Computed values

Compound	Case	Theory	Remark	net Bader charge of the germanium atom under attack [e]	Bader effective charge of the departing O atom [e]	Atoms-in-molecules (AIM) net charge of the molecule's bromine [e]	Atoms-in-molecules (AIM) net charge of the transferred hydrogen [e]
a-GeO2	reaction Ge-O + HBr → Ge-Br + H-O of one molecule with one Ge-O bond, molecule alongside, prior to cleavage of one 1.75 Å bond chosen for its low-lying saddle point, between the attacked Ge (bonded to 4 O) and the leaving O (bonded to 2 Ge, angle at O 127°)	r²SCAN+rVV10	a learned potential made the glass	2.51	-1.24	-0.19	0.20